Compound & Symmetry & System & Functional & Result \\
\hline
cubic intermetallic TaWMoRu & F-43m, #216 & (001) in-plane biaxial strain of +3% & LAK & electronic DOS in a window of about ±0.2 eV centered on the Fermi energy 0.674 states/eV per atom; mean carrier speed at the Fermi energy 3.982 10⁵ m/s \\
cubic intermetallic LuMg3 & Pm-3m, #221 & - & rev-vdW-DF2 & electronic DOS in a window of about ±0.2 eV centered on the Fermi energy 0.796 states/eV per atom; mean carrier speed at the Fermi energy 5.247 10⁵ m/s; arithmetic mean of the Voigt and Reuss shear moduli 14.34 GPa; Young's modulus (Voigt–Reuss–Hill average) 38.47 GPa; elastic constant C11 42.98 GPa; elastic constant C12 39.12 GPa \\